Computed values

compound & space group & theory & result \\
\hline
cubic BaAlF6 & Fm-3m, no. 225 & DFT (PBEsol) & enthalpy of formation -3.15 eV per atom \\
BaZn3Al4 & P4/mmm & DFT-LDA & mean atomic volume 19.2 Å3/atom \\